| Compound | Space group | Theory | Calculated minimum direct band gap [eV] |
|---|---|---|---|
| tetragonal LiAu4F5 | #79 | HSE06 hybrid DFT | 0.34 |